DFT results

## NTi in Fm-3m, ordered alloy with Sc on 1 of 8 Ti sites, neutral Ti7ScN8 cell of symmetry Fm-3m, in tension along [100], other stresses relaxed
DFT-r2SCAN results
separation of the titanium–nitrogen neighbours most extended by the load at 12.5% applied tensile strain: 2.365 Å
separation of the titanium–nitrogen neighbours most extended by the load at 15% applied tensile strain: 2.423 Å
separation of the titanium–nitrogen neighbours most extended by the load at 17.5% applied tensile strain: 2.476 Å
separation of the titanium–nitrogen neighbours most extended by the load at 20% applied tensile strain: 2.534 Å